First-principles data

At the r2SCAN level, ScLa3Se4O4 (No. 5) shows a highest zone-centre vibration of the computed cell of 515.8 cm⁻¹.